DFT results

Formula & Space group & System & Method & Substitution energy [eV] \\
\hline
scheelite-type BaMoO4 & I41/a & W substituting for Mo, 1 in 4 & DFT-r2SCAN & -0.7 \\